{"formula": "orthorhombic ReLi5N4", "sg": "Pmmn", "case": "Tc on the Re site, on 1 of 4 sublattice sites", "xc": "DFT (r2SCAN)", "lattice constant a [Å]": 6.584, "lattice constant b [Å]": 6.667, "lattice constant c [Å]": 4.859, "change in volume per atom [%]": -0.497}
{"formula": "tetragonal NiCo2Ir", "sg": "I-4m2", "xc": "DFT (r2SCAN)", "lattice constant a [Å]": 3.642, "lattice constant c [Å]": 7.142}
{"formula": "monoclinic Al5Ga3As3Sb5", "sg": "Cm", "case": "Se on the As site (site 1 of 3), on 1 of 9 sublattice sites", "xc": "DFT (r2SCAN)", "lattice constant a [Å]": 7.365, "lattice constant b [Å]": 4.249, "lattice constant c [Å]": 27.68}
{"formula": "hexagonal PbZnYb", "sg": "P63mc", "xc": "DFT (r2SCAN)", "lattice constant a [Å]": 4.710, "lattice constant c [Å]": 7.517, "density [g/cm³]": 10.25, "mean distance to the nearest neighbour [Å]": 2.889, "shortest distance between two atoms [Å]": 2.806}
{"formula": "infinite-layer CuSrO2", "case": "Bi on the Cu site, on 1 of 8 sublattice sites", "xc": "DFT (r2SCAN)", "lattice constant a [Å]": 3.980, "lattice constant c [Å]": 3.450, "mean distance from the doped site to its 4 nearest neighbours [Å]": 2.176, "change in volume per atom [%]": 3.860}
{"formula": "NaRuBi2O6", "sg": "P21/c", "xc": "hybrid DFT (HSE06)", "remark": "not the ground state", "lattice constant a [Å]": 5.440, "lattice constant b [Å]": 6.232, "lattice constant c [Å]": 9.759, "density [g/cm³]": 7.710, "mean distance to the nearest neighbour [Å]": 2.042, "β of the conventional cell [°]": 123.8}
{"formula": "L12 TiPd3", "sg": "Pm-3m", "case": "Pt substituting for Pd, 2.08% Pt", "xc": "DFT (r2SCAN)", "lattice constant a [Å]": 3.894, "mean distance from the doped site to its 12 nearest neighbours [Å]": 2.753, "change in volume per atom [%]": 0.054}
{"formula": "monoclinic Ba6Ge2O", "sg": "P21/c", "case": "F on the O site, on 1 of 4 sublattice sites", "xc": "DFT (r2SCAN)", "lattice constant a [Å]": 7.586, "lattice constant b [Å]": 8.236, "lattice constant c [Å]": 13.34, "mean distance from the doped site to its 6 nearest neighbours [Å]": 2.926, "change in volume per atom [%]": 0.721}
{"formula": "monoclinic SnZnPSb", "sg": "Cc", "case": "Ge on the P site, on 1 of 8 sublattice sites", "xc": "DFT (r2SCAN)", "lattice constant a [Å]": 8.496, "lattice constant b [Å]": 8.431, "lattice constant c [Å]": 7.334, "mean distance from the doped site to its 4 nearest neighbours [Å]": 2.540, "change in volume per atom [%]": 0.618}
{"formula": "tetragonal Nb2La2O5S2", "sg": "I4/mmm", "case": "N on the O site (4-fold site), with 20% nitrogen", "xc": "DFT (r2SCAN)", "lattice constant a [Å]": 4.020, "lattice constant c [Å]": 23.27, "mean distance from the doped site to its 2 nearest neighbours [Å]": 2.034, "change in volume per atom [%]": 0.139}
{"formula": "rhombohedral Zn3Cu4", "sg": "R-3", "xc": "DFT (r2SCAN)", "lattice constant a [Å]": 10.87, "lattice constant c [Å]": 5.047}
{"formula": "tetragonal MgRb3H5", "sg": "I4/mcm", "case": "Zn on the Mg site, on 1 of 4 sublattice sites", "xc": "DFT (r2SCAN)", "lattice constant a [Å]": 7.879, "lattice constant c [Å]": 12.12, "mean distance from the doped site to its 4 nearest neighbours [Å]": 1.657, "change in volume per atom [%]": -1.617}